- LiFeP in P4/nmm, Mn-for-Fe substitution, 1 in 8: PBE (remark: doubtful: it includes the strain energy of another functional's geometry) substitution energy 0.22 eV
- LaAlTe3 in I-4m2, Sr substituting for La, 1 in 5: PBEsol substitution energy 0.67 eV
- WNbSe2Te2 in P3m1, Ta-for-Nb substitution, 1 in 4: r2SCAN+rVV10 (remark: doubtful: it includes the strain energy of another functional's geometry) substitution energy 0.19 eV
- B11 ZrAg in P4/nmm, Au substituting for Ag, 1 in 16: r²SCAN substitution energy -1.00 eV
- ScNi2 in Fd-3m, Ca substituting for Sc, 1 in 8: PET-OMat-S (machine-learned potential) substitution energy 1.18 eV
- cubic palladium diselenide, I-for-Se substitution, 1 in 16: LDA (remark: doubtful: it includes the strain energy of another functional's geometry) substitution energy -0.13 eV
- hexagonal La2O3 in P-3m1, Zr substituting for La, 1 in 12: PET-OMat-S (machine-learned potential) substitution energy 1.24 eV
- alpha-germanium nitride, Si-for-Ge substitution (site 2 of 2), 1 in 12: PET-OMat-S (machine-learned potential) substitution energy -2.34 eV
- WSiC2 in P3m1, P-for-C substitution (next to 4 Si), 1 in 16: r²SCAN substitution energy 0.84 eV
- Ge2SiN4 in Imma, Ga-for-Si substitution, 1 in 4: rSCAN (remark: doubtful: it includes the strain energy of another functional's geometry) substitution energy 3.53 eV
- TiNiSi2 in Pmm2, In substituting for Si (site 1 of 2), 1 in 16: PET-MAD-S 1.6 (machine-learned potential) substitution energy 1.13 eV
- hexagonal tantalum diboride, Hf-for-Ta substitution, under +0.75% of biaxial strain in the (0001) plane, 1 in 8: PBEsol (remark: doubtful: it includes the strain energy of another functional's geometry) substitution energy -1.20 eV